First-principles data

Formula & Space group & System & Functional & Result \\
\hline
Ag14Sb12O37 & R3 & - & r2SCAN & density 7.03 g/cm³; energy above competing phases 39 meV/atom \\
Cs2GeCl4 & Pnma & (001) surface & r2SCAN+rVV10 & surface energy 0.2 J/m² \\
Ti2Fe3Zn & P-3m1 & (11-21) surface & r2SCAN & surface energy 2.1 J/m² \\
ordered Hf0.25Ti0.75O2 & P2/c & - & HSE06 & computed least direct gap 4.72 eV \\